Crystal  Space group  Theory  Crystallographic density Dx [g/cm^3]  Average nearest-neighbor distance [angstrom]  Unit-cell edge length a [angstrom]  Lattice parameter c [angstrom]  Si-site bond length averaged over the 14 nearest neighbours [angstrom]  experimental value
Fe7Si  No. 139  PBEsol  8.101  2.397  3.940  11.06  2.566  Fe7Si (phase not stated): density = 7.49 g/cm³ (initial density of shock-wave samples)